HfTiO4 (P21/m), neutral Hf vacancy, 24-atom cell
functional: PBE+rVV10L
remark: doubtful: the run may have ended in a false, metastable or unconverged electronic or spin state
net magnetic moment of the simulation cell (spin only): 0.002 μB
maximum site-projected spin moment: 0.000 μB

Bi2Sb2SeTe5, sheet
functional: DFT (PBEsol)
E_vac − E_VBM: 5.16 eV

ZnSiPAs (Cc, No. 9), (010) surface plane, 11.6 Å thin film
functional: r2SCAN meta-GGA
average nearest-neighbor distance: 2.296 angstrom
distance between the top and bottom atomic planes of the slab: 10.57 angstrom
shortest nearest-neighbor distance: 2.220 angstrom

GaZn₃BN₄ (Cc, No. 9)
functional: SCAN
electron effective mass: 0.26 m_e

NiCo₄Gd (Cmmm, No. 65)
functional: MACE-MPA-0 (machine-learned potential)
shear sound speed (polycrystalline): 2.607 km s⁻¹
elastic-constant Debye temperature TD: 361.6 K

GaAl3O6 (Pm)
functional: DFT (PBEsol)
a-axis lattice constant: 5.294 angstrom
lattice constant b: 3.056 angstrom
length of lattice vector c: 6.102 angstrom

pyrochlore Zr₂Y₂O₇, Vac_{Zr}[0] center, pure-element reservoirs, 44-atom supercell
functional: r²SCAN+D3(BJ)-ATM
remark: doubtful: it includes the strain energy of another functional's geometry
E_f: 16.93 eV

NiB (Cmcm), (001) surface, 5.9 Å film
functional: DFT-LDA
WF: 5.38 eV